Crystal & System & Method & Remark & C_Q(¹⁷O) [MHz] \\
\hline
amorphous InGaZnO4 & O atom (bonded to 1 Ga and 3 Zn; 3.43 Å from the defect) at interstitial H (charge -1; as H on metal; nearest metals Zn at 1.7 Å, In at 1.9 Å, Zn at 2.6 Å, Zn at 3.4 Å and Ga at 3.4 Å) & HSE06 on r2SCAN geometries & such values missed their lab check; a learned potential made the glass; usually not the lowest form at this charge & -2.14 \\